Calculated properties

rSCAN predicts that AlP (aluminum monophosphide) [P4_2/mnm] (+1.5% biaxial strain in (100), no Poisson relaxation) has an energy relative to the unstrained cell of 5.899 meV/atom and a mean in-plane stress, positive in tension of 2.876 GPa.